DFT results

We ran r²SCAN+U+rVV10 on the (015) face of Fe10OF19 [Amm2, no. 38] and found that its surface energy is 0.9 J m-2. We ran r²SCAN+rVV10 on the (210) surface of ScAsTe [Pnma] and found that its surface energy is 0.9 J m-2.